Task: estimate the r²SCAN result for the (001) surface of Y4Al2O9 [P21/c].
Answer: surface energy 1.40 J m⁻²

Task: estimate the r²SCAN result for CaPtP [Pmc2₁].
Answer: D_calc 7.47 g/cm^3, energy relative to competing phases -101 meV atom⁻¹, E_coh 5.01 eV/atom and DOS at EF 0.051 per eV per atom

Task: estimate the G0W0@r2SCAN result for GaSbTe [Pnma].
Answer: electron complexity factor (G0W0) 3, smallest principal electron effective mass (G₀W₀) 0.12 m0, electron effective mass m* from one-shot GW along the axis of largest mass 0.88 m0, assured electron complexity factor (G0W0) 3 and assured electron density-of-states effective mass (G0W0) 0.49 m0

Task: estimate the r²SCAN result for the (112) face of Th₂Ge [I4/mcm].
Answer: surface energy 1.34 J m⁻²